Task: estimate the GGA-PBEsol result for CoAg (Cmmm).
Answer: density of states within about 0.2 eV of the Fermi energy 0.990 states/eV per atom, spin polarisation near the Fermi level -69.56 % and highest spin moment of any atom 1.694 μB